| Formula | Symmetry | Method | Bulk modulus [GPa] | experiment |
|---|---|---|---|---|
| cubic AuInSn | No. 216 | GGA-PBEsol | 75 | - |
| cubic Al | No. 225 | GGA-PBE | 78 | bulk modulus = 75.5 GPa (99.996% purity) |
| rhombohedral SnCSi6 | No. 160 | GFN1-xTB (tight binding) | 97 | - |
| rhombohedral ScBiAl2O6 | No. 146 | MACE-MPA-0 (machine-learned potential) | 148 | - |